Simulation summary

Q: What does SOGGA give for hexagonal NaAs4N3O6 in P6/mmm, no. 191?
A: The absorption index k at 193 nm is 1.371, the static refractive index n(0) averaged over directions is 1.896 and the extraordinary minus ordinary refractive index is -0.165.

Task: estimate the GGA-PBEsol result for TaRu in P4/mmm (+1% biaxial strain in the (100) plane) (remark: doubtful: two programs disagree under PBEsol).
Answer: absorption index k at 193 nm 2.890

Task: estimate the GGA-PBEsol result for tetragonal cesium silver cadmium telluride (CsAgCdTe2) in I-4m2, no. 119.
Answer: absorption index k at 193 nm 1.971

Task: estimate the GGA-PBEsol result for tetragonal Ir2HgGa intermetallic in P4_2/mmc, no. 131.
Answer: absorption index k at 193 nm 2.297

Task: estimate the LDA result for CuAlS2 in Pmn21 (remark: doubtful).
Answer: absorption index k at 193 nm 1.851

Q: What does GGA-PBEsol give for trigonal silver cobalt rhodium fluoride (AgCoRhF6) in P312, no. 149 (remark: doubtful: two programs disagree under PBEsol)?
A: The absorption index k at 193 nm is 0.990.

Task: estimate the BEEF-vdW result for hexagonal LaSeH in P-6m2, no. 187.
Answer: absorption index k at 193 nm 2.407

Q: What does r²SCAN give for tetragonal Hf3Mn2Ag intermetallic in P4/mmm, no. 123 (remark: doubtful: two programs disagree under PBEsol)?
A: The absorption index k at 193 nm is 2.606.